Simulation summary

PBEsol gives the (010) facet of monoclinic V$_{4}$Rh (No. 12) (8.3 Å film) a work function of 4.63 eV.

PBEsol gives the (100) facet of orthorhombic VRh (No. 65) (17.3 Å film) a work function of 4.63 eV.

PBEsol gives the (101) surface of Zr4CoPd (P4/mcc) (8.3 Å film) a density of states within about 0.2 eV of the Fermi level of 1.173 states/eV per atom.

HSE06 gives the (11-20) facet of rhombohedral CsLaTe$_{2}$ (No. 166) (7.0 Å film) a calculated band gap of 1.83 eV.

HSE06 gives monoclinic Mn$_{2}$PdN (No. 12) a largest spin moment on one atom of 3.631 μB.

OFR2 predicts that tetragonal Pt$_{12}$Ni$_{3}$Cu (No. 123) has a density of states within about 0.4 eV of the Fermi level of 1.265 states/eV per atom, a spin polarisation near the Fermi level of -26.05 % and a largest spin moment on one atom of 0.737 μB.

vdW-DF-cx predicts that a neutral Mg-site vacancy (next to 3 Au, 5 Ca and 4 Mg) in monoclinic Ca$_{2}$Mg$_{3}$Au$_{2}$Ga (No. 8) (48-atom cell, from the pure elements) (remark: doubtful: it includes the strain energy of another functional's geometry) has a formation energy of 1.60 eV.

EV93 gives the (100) facet of orthorhombic Cu$_{5}$In (No. 65) (5.7 Å film) a work function of 3.76 eV.

vdW-DF-C09 predicts that the (100) facet of monoclinic Sc$_{4}$TiO$_{4}$Se$_{4}$ (No. 12) (13.1 Å film) has a calculated band gap of 0.00 eV.

PBEsol+U predicts that the (100) surface of NiSiSe (Pca21) (8.5 Å film) (remark: doubtful: it includes the strain energy of another functional's geometry) has a surface energy of 0.71 J/m².

r2SCAN+rVV10 predicts that B2 cobalt aluminide has a density of states within about 0.4 eV of the Fermi level of 0.438 states/eV per atom.

PBEsol gives tetragonal ordered Ba$_{0.75}$Ca$_{0.25}$Mg (No. 123) a density of states within about 0.4 eV of the Fermi level of 0.942 states/eV per atom.

r2SCAN gives the (11-20) surface of SrAuBi (P-6m2) (9.5 Å film) a work function of 3.36 eV.

r2SCAN gives Sn at the Ge position (9-fold site) in trigonal WCoGe (No. 157) (1 in 9) a substitution energy of 1.49 eV.

M05 gives 3R-YCuO$_{2}$ a calculated widest gap near the Fermi level of 5.081 eV and a calculated gap between filled and empty levels of 5.081 eV. Measurements on YCuO2 (phase not stated) find an optical gap of 3.5 eV.

r2SCAN+SOC gives Cd at the Ag position (next to 6 Ag and 6 Pt) in rhombohedral Pt$_{2}$Ag$_{3}$ (No. 166) (1 in 21) (remark: doubtful: it includes the strain energy of another functional's geometry) a substitution energy of -0.53 eV.

rVV10 predicts that ZnTe (R-3m) has a hole mass (harmonic mean over directions) of 0.387 m_e. Experiment gives ZnTe (zincblende, F-43m) a hole mass of 0.65 m_e.

SevenNet-l3i5+D3(BJ) (machine-learned potential) predicts that a neutral F-site vacancy (next to 1 Cs and 5 Rb) in monoclinic ordered Cs$_{0.2}$Rb$_{0.8}$F (No. 12) (30-atom cell, from the pure elements) has a formation energy of 4.57 eV.

PBEsol+DMFT gives orthorhombic ZrIrCo (No. 74) a calculated band gap of 0.00 eV.

HSE06 predicts that a thin (001)-oriented layer of Pd$_{2}$Al (about 15 Å thick, with Au for the outermost Pd) has a calculated band gap of 0.00 eV.

PBEsol gives the (001) surface of FeNi2 (I41/amd) (10.5 Å film) (remark: doubtful) a spin polarisation near the Fermi level of -72.09 %.

HSE06 predicts that tetragonal TiCo$_{2}$Al$_{5}$ (No. 139) has a volume of 13.5 Å³ per atom.

HSE06 gives neutral interstitial C in tetragonal HfZr$_{4}$Ag (No. 123) (24-atom cell, from the pure elements) (remark: doubtful: it includes the strain energy of another functional's geometry) a formation energy of -2.20 eV.

BEEF-vdW predicts that trigonal Fe$_{5}$Co$_{7}$ (No. 156) has a density of states within about 0.4 eV of the Fermi level of 1.185 states/eV per atom, a spin polarisation near the Fermi level of -60.55 % and a largest spin moment on one atom of 2.528 μB.

BEEF-vdW predicts that Au at the Pt position (6-fold site) in AuBe5-type UPt$_{5}$ (5% Au) has a density of states within about 0.4 eV of the Fermi level of 1.331 states/eV per atom, a spin polarisation near the Fermi level of 64.08 %, a net spin moment of the cell of 3.642 μB and a largest spin moment on one atom of 1.327 μB.

PBEsol predicts that a neutral C interstitial in TiMo6CrN8 (P-1) (32-atom cell) (remark: doubtful: it relaxed to a cell whose proportions differ from the given one's by over 8%) has a density of states within about 0.4 eV of the Fermi level of 0.370 states/eV per atom.

LDA predicts that a nanosheet of In$_{2}$AlGaS$_{3}$Se (remark: doubtful) has an electron affinity of 4.59 eV.

LDA gives orthorhombic MgRuIn$_{2}$ (No. 63) a density of states within about 0.2 eV of the Fermi level of 0.312 states/eV per atom.

rev-vdW-DF2 gives a nanosheet of hexagonal platinum(IV) sulfide (PtS$_{2}$) (No. 186) (1 layer) a share of 589 nm light that the free film absorbs of 18.59 % and a share of 193 nm light that the free film absorbs of 13.80 %.

PBEsol gives the (010) facet of orthorhombic Ta$_{5}$Co (No. 65) (13.3 Å film) a density of states within about 0.2 eV of the Fermi level of 1.048 states/eV per atom.

LDA gives rhombohedral BTO a calculated band gap of 2.02 eV. Experiment gives BaTiO3 (P4mm) a band gap of 3.3 eV.

optB88-vdW gives tetragonal MgRu$_{2}$Sn$_{2}$ (No. 127) (remark: doubtful: it includes the strain energy of another functional's geometry) a formation energy of 0.11 eV per atom.